Formula; System; Method; Remark; E_sol(Nd), hexagonal Nd2O3 consumed, monoclinic ZrO2 released [eV per Nd]; Magnitude of the doping-induced change in the vacuum-level step [eV]
freestanding ZrO2 membrane with (001) faces and 6 cation layers, derived from the monoclinic P21/c polymorph; (2×1) slab cell, clean, 2 Nd-for-Zr substitution and 1 V_O per 54 Å² surface unit cell, dopants at the slab centre; r²SCAN on r²SCAN+rVV10 geometries; "not checked against measurements; the doped film is only metastable; includes a rearrangement of a face"; 0.326; 0.56